Simulation summary

cyclo[C(CH2CH3)CH2CH2CH2CH2] adsorbed on Ru(10-11) by rev-vdW-DF2 -> net Bader charge on the adsorbate -0.10 e, work function change on adsorption (one adsorbate per 0.93 nm²) -1.24 eV, highest harmonic wavenumber of the adsorbate 3014 cm-1